Crystal & Space group & System & experiment & Functional & Result \\
\hline
rock-salt NaF & Fm-3m & - & band gap = 11.5 eV (approximate) & vdW-DF-cx & calculated band gap 6.3 eV \\
Mg$_3$HgO$_4$ & Cmmm & under biaxial strain of -2.25% in the (100) plane & - & DFT (PBE) & lattice parameter a 6.489 Å; lattice parameter b 8.702 Å; c-axis length 3.067 Å; mass density 6.471 g/cm³; average nearest-neighbor distance ⟨d$_{NN}$⟩ 2.127 Å; distance from oxygen to the closest atom in its first coordination shell 2.070 Å \\